DFT results

* thermal ALD of TiSi2 on Si-terminated C54-TiSi2(111) from TiCpCl3, then SiH3Cl, doses: 10 Pa for 2 s then 100 Pa for 10 s, with 5 s purges: a mean-field microkinetic model on rev-vdW-DF2 (worse than guessing on published processes) (remark: this model missed its lab check; the model has no sink for the precursor's carbon, so any that stays limits growth; saturation is unsure, as dense layers rebuild the surface; no growth of TiSi2, with solid SiC favoured; that may be false, as this functional puts deposition too far uphill) net growth per cycle of silicon at a deposition temperature of 100 °C 0.00 atoms/nm², net growth per cycle of titanium at a deposition temperature of 100 °C 0.00 atoms/nm², net growth per cycle of silicon at a deposition temperature of 200 °C 0.00 atoms/nm², net growth per cycle of titanium at a deposition temperature of 200 °C 0.00 atoms/nm², net growth per cycle of silicon at a deposition temperature of 300 °C 0.00 atoms/nm², net growth per cycle of titanium at a deposition temperature of 300 °C 0.00 atoms/nm²
* thermal ALD of TaSi2 on Si-terminated TaSi2(10-12) from Ta(CH3O)5, then SiH3N(CH3)2, doses: 10 Pa for 2 s then 100 Pa for 10 s, with 5 s purges: a mean-field microkinetic model on rev-vdW-DF2 (worse than guessing on published processes) (remark: this model missed its lab check; growth from the precursor alone may be false; the model has no sink for the precursor's carbon, so any that stays limits growth; saturation is unsure, as dense layers rebuild the surface; no growth of TaSi2, with solid C favoured; that may be false, as this functional puts deposition too far uphill; not yet steady) net growth per cycle of silicon at a deposition temperature of 400 °C 0.016 atoms/nm², net growth per cycle of tantalum at a deposition temperature of 400 °C 0.0080 atoms/nm²